polar orthorhombic (Pca21) Hf0.5Zr0.5O2 with In on 3.12% of the cation sites and Ta on 3.12% of the cation sites, stress-free, one quasi-random Hf15Zr15InTaO64 cell / HSE06 hybrid DFT (remark: not checked against measurements) / theoretical band gap (counting any defect levels) 5.39 eV
wurtzite GaN with In on 33.3% of the cation sites, (0001) film at +1% biaxial strain, one quasi-random Ga32In16N48 cell / HSE06 on r2SCAN+rVV10 geometries (remark: this method missed its lab check) / theoretical band gap (counting any defect levels) 2.07 eV
an SnS-type monolayer of GeS, at +2% strain along the armchair axis with the other axis held, relaxed from a polar start / HSE06 on r2SCAN+rVV10 geometries (remark: not checked against measurements) / theoretical band gap 2.46 eV
t-HfO₂ (space group P42/nmc) co-doped with 12.5% La and 6.25% Ce on cation sites plus 3.12% compensating V_O per O site, stress-free, one quasi-random Hf26La4Ce2O62 cell / HSE06 hybrid DFT (remark: not checked against measurements; the tetragonal cell is distorted, and is tetragonal only on average) / theoretical band gap (counting any defect levels) 3.45 eV
P21/c ZrO₂ with 12.5% of the cations replaced by Y, charge-balanced by O vacancies at 3.12% site concentration, clamped to the polar phase's (111) plane at +2% biaxial strain, in its own lowest orientation, one quasi-random Zr28Y4O62 cell / HSE06 on r2SCAN+rVV10 geometries (remark: not checked against measurements) / theoretical band gap (counting any defect levels) 5.08 eV
orthorhombic Hf₀.₅Zr₀.₅O₂ (Pbcn, nonpolar) doped with 6.25 cation% Ta and 3.12 anion% N, stress-free, one quasi-random Hf15Zr15Ta2O62N2 cell / DFT (PBEsol) (remark: not checked against measurements) / theoretical band gap (counting any defect levels) 3.70 eV
monoclinic (P21/c) HfO2 with Gd on 12.5% of the cation sites and compensating vacancies on 3.12% of the O sites, clamped to the polar phase's (001) plane at 0% biaxial strain, in its own lowest orientation, one quasi-random Hf28Gd4O62 cell / DFT (PBEsol) (remark: not checked against measurements; 4f levels left out) / theoretical band gap (counting any defect levels) 3.76 eV
wurtzite AlN with Cr on 8.33% of the cation sites, stress-free, one quasi-random Al44Cr4N48 cell / r2SCAN+rVV10 (remark: the same calculation in HSE06 missed its lab check) / theoretical band gap (counting any defect levels) 0.79 eV
wurtzite Ga0.75Sc0.25N with La on 12.5% of the cation sites, stress-free, one quasi-random Ga30Sc12La6N48 cell, uniform polarization reversal through the layered hexagonal structure / HSE06 on r2SCAN+rVV10 geometries / theoretical band gap (at the transition state) 2.34 eV
P21/c HfO₂ with 6.25% of the cations replaced by Er, charge-balanced by O vacancies at 1.56% site concentration, clamped to the polar phase's (111) plane at 0% biaxial strain, in its own lowest orientation, one quasi-random Hf30Er2O63 cell / DFT-LDA (remark: not checked against measurements; the monoclinic phase is strongly distorted; 4f levels left out) / theoretical band gap (counting any defect levels) 3.90 eV
MgO in the rock-salt structure with Be occupying 2 of the 16 Mg sites in the cell, one quasi-random cell, (001) film at +1% biaxial strain, space group P1 / DD-PBE0 on r2SCAN+rVV10 geometries (remark: not checked against measurements) / theoretical band gap 7.70 eV
3R-stacked bilayer WSe₂ (AbA BcB), at +1% biaxial strain, sites lettered from the bottom, anions in capitals / rev-vdW-DF2 with spin-orbit coupling (remark: not checked against measurements) / theoretical band gap 1.11 eV
wurtzite GaP, 180° domain wall, (112̄0) wall plane, the armchair inversion boundary / r2SCAN+rVV10 (remark: not checked against measurements; small changes of the gap are unreliable) / theoretical band gap (of a single domain, on the supercell's k-mesh) 1.74 eV / theoretical band gap (with the walls, on the supercell's k-mesh) 1.74 eV / valence band edge relative to a single domain's -0.03 eV / conduction band edge relative to a single domain's -0.03 eV
8-formula-unit anatase TiO₂ cell containing 2 Al_Ti and 1 oxygen vacancy (V_O), lowest arrangement found, (001) film at -2% biaxial strain, space group P-1 / DFT (PBEsol) (remark: not checked against measurements; the anatase cell is partly reconstructed; functionals give different forms of the anatase cell; its symmetry isn't settled) / theoretical band gap 2.75 eV
lanthanum-doped wurtzite AlN (8.33% of cation sites), stress-free, one quasi-random Al44La4N48 cell / r2SCAN meta-GGA (remark: the same calculation in HSE06 missed its lab check) / theoretical band gap (counting any defect levels) 3.42 eV
t-HfO₂:Al (P42/nmc) with 6.25% Al on the cation sublattice and 1.56% charge-compensating V_O on the O sublattice, clamped to the polar phase's (001) plane at -3% biaxial strain, in its own lowest orientation, one quasi-random Hf30Al2O63 cell / HSE06 on r2SCAN+rVV10 geometries (remark: not checked against measurements; the tetragonal cell is distorted, and is tetragonal only on average) / theoretical band gap (counting any defect levels) 5.84 eV